Simulation summary

Compound; Space group; Functional; Cell volume per atom [Å^3/atom]
K₃La₃ZrSe₈; R3̄m; r2SCAN+rVV10; 33
CaAgSn₂S₄; P2/m; r2SCAN meta-GGA; 22